Calculations on CaNi3B in P4mm with optPBE-vdW yield a lowest optical phonon at the zone centre (negative if imaginary) of 160.9 cm⁻¹.
Calculations on SnSe2O6 in P21/c (+2.4% biaxial strain in the (100) plane) with DFT-r2SCAN yield a lowest optical phonon at the zone centre (negative if imaginary) of 24.63 cm⁻¹.